Computed values

Task: estimate the DFT-r2SCAN result for a (213̄0)-oriented surface of Tl₃BSe₃ (P6₃/m).
Answer: surface energy 0.03 J/m²

Q: What does DFT-r2SCAN give for a (010)-oriented surface of LiLaMg₂ (Cmcm)?
A: The surface energy is 0.70 J/m².

Q: What does strained cells' levels (r2SCAN, without spin-orbit coupling) give for NaAlAs₄ (Pnma) (temperature: 600, bands: hse06, carriers: electrons, doping: 19)?
A: The electrons' deformation potential is 4.4 eV.

Task: estimate the r2SCAN+U result for FeGeO₃ (Pmma).
Answer: formation energy -1.69 eV per atom

Task: estimate the DFT-PBEsol result for Ir₄BeSi₂ (Pnma).
Answer: formation energy -0.63 eV per atom

Task: estimate the DFT-r2SCAN result for a (100)-oriented surface of LiPdF₅ (C2/c) (remark: perhaps lowered by a distortion).
Answer: surface energy 0.29 J/m²

Task: estimate the DFT-r2SCAN result for RbHf₂Zr₄As₃Te₆ (C2/m).
Answer: net magnetic moment 0.00 μB per atom

Q: What does DFT-r2SCAN give for ErNiZnSi₂ (I4̄m2) (remark: 4f moments left out)?
A: The net magnetic moment is 0.00 μB per atom.

Q: What does r2SCAN+rVV10 give for Li₃ScMo₂Ir₆ (Immm)?
A: The shear modulus is 100 GPa and the Young's modulus is 260 GPa.

Q: What does DFT-r2SCAN give for Nb₅MoB₁₂ (P6/mmm)?
A: The shear modulus is 198 GPa and the Young's modulus is 487 GPa.

Task: estimate the DFT-r2SCAN result for a (0001)-oriented surface of AgNbO₃ (R3̄).
Answer: ionization potential 5.50 eV

Q: What does DFT-r2SCAN give for a (112̄0)-oriented surface of RbGa₅SnP₆ (P3m1)?
A: The surface energy is 0.81 J/m².

Task: estimate the DFT-r2SCAN result for Mg₂CdAs₂ (I4₁/acd) (temperature: 300).
Answer: lattice thermal conductivity along c at 300 K by the Boltzmann equation in r2SCAN 0.97 W/(m K)

Task: estimate the r2SCAN+U result for Mg₂MnF₆ (P3̄1m).
Answer: shear modulus 44 GPa and Young's modulus 113 GPa

Q: What does self-consistent phonons (a learned potential corrected by r2SCAN, on DFT's structure as the potential relaxed it when warm) give for VCoAs (F-43m) (temperature: 300)?
A: The lowest static frequency in the superlattice at 300 K by SCPH in a potential corrected to r2SCAN is 77 cm⁻¹, the static frequency of the softest mode that doubles the cell at 300 K by SCPH in a potential corrected to r2SCAN is 116 cm⁻¹, the static frequency of the lowest optical mode at Γ at 300 K by SCPH in a potential corrected to r2SCAN is 237 cm⁻¹, the anharmonicity σ, with zero-point motion, at 300 K by SCPH in a potential corrected to r2SCAN is 0.22, the volume at 300 K by SCPH in a potential corrected to r2SCAN is 14.05 Å³ per atom and the vibrational free energy at 300 K by SCPH in a potential corrected to r2SCAN is -6.2 meV per atom.

Q: What does DFT-r2SCAN give for MoTcSi (Pnma)?
A: The density is 8.60 g/cm³, the energy above competing phases is 160 meV/atom, the cohesive energy is 5.76 eV/atom and the states at Fermi level is 0.73 per eV per atom.